DFT results

[r2SCAN ΔSCF on r2SCAN+rVV10 geometries] fluorinated bixbyite Y2O3(111) slab with 3.1 bridge-site F atoms per nm² of surface, surface Y atom (bonded to 5 O, and to F of the adsorbate; 1.5 Å below the adsorbate-free surface's top heavy atom) beside reacted hexafluoroacetylacetone (enol) (split into C5HF6O2 (on Y) and H (on O)), coverage 0.52 per nm² (remark: its lab check passed, but had no case like this; other products may be lower; less sure for a transition metal in a compound): ΔBE(Y 3d5/2) vs. the substrate peak = 0.43 eV, initial-state contribution to the Y 3d5/2 core-level shift relative to the substrate peak = 0.42 eV, core-hole screening contribution to the Y 3d5/2 BE shift relative to the substrate signal = 0.01 eV